DFT results

InSbPAs [Pmm2, No. 25] | PET-MAD-S 1.6 (machine-learned potential) | volume per atom: 24.1 Å3/atom